1. cherepanovite (rhodium monoarsenide), ε = +1.6% along [001], all other strain components zero: r²SCAN density of states within about 0.2 eV of the Fermi level 0.450 states/eV per atom, uniaxial stress, positive in tension 3.559 GPa
2. Sc5Ag4In in P4/mmm: r2SCAN-L density of states within about 0.2 eV of the Fermi level 0.824 states/eV per atom
3. AgAl3 in P6_3/mmc, no. 194, cell parameters taken from RuAl3: PBEsol density of states within about 0.2 eV of the Fermi level 0.438 states/eV per atom, elastic constant C11 177.3 GPa, elastic constant C12 221.8 GPa, elastic constant C13 101.8 GPa, elastic constant C33 190.4 GPa, elastic constant C44 8.42 GPa
4. Hf3Pt2NiAl3 in P-62m, no. 189, uniaxial strain ε = +0.8% along [0001]: MS-PBEl density of states within about 0.2 eV of the Fermi level 0.323 states/eV per atom, energy relative to the unstrained cell 0.414 meV/atom, uniaxial stress, positive in tension 0.687 GPa